First-principles data

crystal & system & method & remark & mean optical permittivity \\
\hline
P42/nmc HfO2 containing 6.25 cation% Y, 3.12 cation% Ti and compensating vacancies on 1.56% of O sites & zero stress, one Hf29Y2TiO63 special quasirandom structure (SQS) & GGA-PBEsol & not checked against measurements & 5.15 \\
P42/nmc ZrO2 containing 6.25 cation% Al, 6.25 cation% Sc and compensating vacancies on 3.12% of O sites & zero stress, one Zr28Al2Sc2O62 special quasirandom structure (SQS) & GGA-PBEsol & not checked against measurements; the tetragonal cell is distorted, and is tetragonal only on average & 5.35 \\
Nd-doped, O-deficient tetragonal HfO2 (P42/nmc) with Nd on 6.25% of cation sites and compensating vacancies on 1.56% of O sites & in-plane lattice fixed to the polar phase's (111) plane at 0% biaxial strain, most stable orientation of this phase, one Hf30Nd2O63 special quasirandom structure & GGA-PBEsol & not checked against measurements; the tetragonal cell is distorted, and is tetragonal only on average & 5.11 \\
Cd-doped monoclinic HfO2 (P21/c) with Cd on 9.38% of cation sites and charge-compensating vacancies on 4.69% of O sites & zero stress, one Hf29Cd3O61 special quasirandom structure (SQS) & r2SCAN+rVV10 & not checked against measurements & 4.51 \\
Ti-doped t-Hf0.5Zr0.5O2 (P42/nmc, 6.25% Ti on cation sites) & in-plane lattice fixed to the polar phase's (001) plane at -1% biaxial strain, most stable orientation of this phase, one Hf15Zr15Ti2O64 special quasirandom structure & r²SCAN & not checked against measurements; the tetragonal cell is distorted, and is tetragonal only on average & 4.95 \\
O-deficient t-Hf0.5Zr0.5O2 (P42/nmc) with 3.12% of O sites vacant and uncompensated & in-plane lattice fixed to the polar phase's (111) plane at +2% biaxial strain, most stable orientation of this phase, one Hf16Zr16O62 special quasirandom structure & DFT-LDA & not checked against measurements; the tetragonal cell is distorted, and is tetragonal only on average & 5.88 \\
Pca2₁ ZrO2 with Ge on 6.25% of cation sites, the dopants filling neighbouring cation planes one after another along b & σ = 0, Zr30Ge2O64 supercell & r²SCAN & not checked against measurements; the polar phase is strongly distorted; the cell is held, and may deform if free & 4.96 \\
polar o-HfO2 co-doped on the cation sublattice with Al (3.12%) and V (3.12%) & zero stress, one Hf30AlVO64 special quasirandom structure (SQS) & HSE & not checked against measurements & 4.45 \\
polar orthorhombic (Pca21) Hf0.5Zr0.5O2 with Gd on 6.25% of the cation sites and F on 3.12% of the anion sites & stress-free, one quasi-random Hf15Zr15Gd2O62F2 cell & r²SCAN & not checked against measurements & 4.77 \\
t-Hf0.5Zr0.5O2 (P42/nmc) & in-plane lattice fixed to the polar phase's (011) plane at -1% biaxial strain, most stable orientation of this phase, one Hf16Zr16O64 special quasirandom structure & GGA-PBEsol & not checked against measurements & 5.38 \\
Pca2₁ HfO2 with 18.8% Sn on the cation sites & zero stress, one Hf26Sn6O64 special quasirandom structure (SQS) & r2SCAN+rVV10 & not checked against measurements & 4.70 \\
Sc-doped, O-deficient tetragonal HfO2 (P42/nmc) with Sc on 6.25% of cation sites and compensating vacancies on 1.56% of O sites & in-plane lattice fixed to the polar phase's (111) plane at -1% biaxial strain, most stable orientation of this phase, one Hf30Sc2O63 special quasirandom structure & GGA-PBEsol & not checked against measurements; the tetragonal cell is distorted, and is tetragonal only on average & 5.11 \\
Al-doped, O-deficient tetragonal HfO2 (P42/nmc) with Al on 12.5% of cation sites and compensating vacancies on 3.12% of O sites & in-plane lattice fixed to the polar phase's (111) plane at 0% biaxial strain, most stable orientation of this phase, one Hf28Al4O62 special quasirandom structure & GGA-PBEsol & not checked against measurements; the tetragonal cell is distorted, and is tetragonal only on average & 4.84 \\
Cd-doped monoclinic Hf0.5Zr0.5O2 (P21/c) with Cd on 6.25% of cation sites and charge-compensating vacancies on 3.12% of O sites & zero stress, one Hf15Zr15Cd2O62 special quasirandom structure (SQS) & HSE & not checked against measurements & 4.32 \\
calcium and tantalum co-doped ZrO2, monoclinic P21/c polymorph, 3.12% and 6.25% of cation sites respectively & zero stress, one Zr29Ta2CaO64 special quasirandom structure (SQS) & DFT-LDA & not checked against measurements & 5.32 \\
tetragonal (P42/nmc) ZrO2 with Ca on 3.12% of the cation sites and compensating vacancies on 1.56% of the O sites & stress-free, one quasi-random Zr31CaO63 cell & HSE & not checked against measurements & 4.68 \\
Y-doped, O-deficient tetragonal HfO2 (P42/nmc) with Y on 12.5% of cation sites and compensating vacancies on 3.12% of O sites & zero stress, one Hf28Y4O62 special quasirandom structure (SQS) & r²SCAN & not checked against measurements; the tetragonal cell is distorted, and is tetragonal only on average; the cell is held, and may deform if free & 4.61 \\
monoclinic (P21/c) HfO2 with Pb on 9.38% of the cation sites and compensating vacancies on 4.69% of the O sites & stress-free, one quasi-random Hf29Pb3O61 cell & DFT-LDA & not checked against measurements & 5.29 \\
Pca2₁ ZrO2 with 9.38% Ge on the cation sites & zero stress, one Zr29Ge3O64 special quasirandom structure (SQS) & GGA-PBEsol & not checked against measurements & 5.42 \\
Sn-doped t-ZrO2 (P42/nmc, 37.5% Sn on cation sites) & zero stress, one Zr20Sn12O64 special quasirandom structure (SQS) & DFT-LDA & not checked against measurements & 5.29 \\
monoclinic (P21/c) ZrO2 with Lu on 3.12% of the cation sites and Nb on 3.12% of the cation sites & stress-free, one quasi-random Zr30LuNbO64 cell & r2SCAN+rVV10 & not checked against measurements & 4.92 \\
P42/nmc HfO2 containing 6.25 cation% Gd, 3.12 cation% Si and compensating vacancies on 1.56% of O sites & zero stress, one Hf29Gd2SiO63 special quasirandom structure (SQS) & r²SCAN & not checked against measurements; the tetragonal cell is distorted, and is tetragonal only on average; the cell is held, and may deform if free & 4.62 \\
polar o-ZrO2 co-doped on the cation sublattice with Sc (6.25%) and Mo (3.12%) & zero stress, one Zr29Sc2MoO64 special quasirandom structure (SQS) & r2SCAN+rVV10 & not checked against measurements & 5.16 \\
tetragonal (P42/nmc) Hf0.5Zr0.5O2 with Al on 6.25% of the cation sites and compensating vacancies on 1.56% of the O sites & stress-free, one quasi-random Hf15Zr15Al2O63 cell & r2SCAN+rVV10 & not checked against measurements; the tetragonal cell is distorted, and is tetragonal only on average; the cell is held, and may deform if free & 4.80 \\